First-principles data

Crystal, System, Theory, Remark, Result
α-cristobalite SiO2(101) surface with 4.9 NH2 groups per nm², "etch step (*O)3Si(OH) + H2O(g) → (*O)2Si(OH)2 + *OH (H2O breaking the Si-O back bond), in-plane cell area of 1.63 nm²", r²SCAN+rVV10, "the surface is metastable, as it has a lower form", length of the new Si-O bond in the product 1.64 Å; length of the new O-H bond in the product 0.97 Å
β-Si3N4(0001) with 6.0 Si-H and 6.0 NH per nm², "etch step (*N)2(*NH)SiH + H2O(g) → (*N)2(*NH)Si(OH) + H2(g) (H2O replacing H), in-plane cell area of 1.50 nm²", r²SCAN+rVV10, -, length of the new Si-O bond in the product 1.66 Å